r2SCAN+rVV10//rev-vdW-DF2 run on conversion of adsorbed CH3CCHC(CH2)O and adsorbed oxygen into adsorbed CH3CCHC(CH)O and adsorbed OH on Mo(321) (remark: the same calculation in rev-vdW-DF2 missed its lab check) finished: activation barrier with respect to the separately adsorbed reactants = 1.41 eV
optB88-vdW//rev-vdW-DF2 run on reaction of adsorbed cyclo[CCH2CH2CH(O)CHCH2CH2CH] with adsorbed O to adsorbed cyclo[CCH(O)CH2CH2CCHCH2CH2] and OH on Ru(0001) (remark: the same calculation in rev-vdW-DF2 missed its lab check) finished: activation barrier with respect to the separately adsorbed reactants = 1.42 eV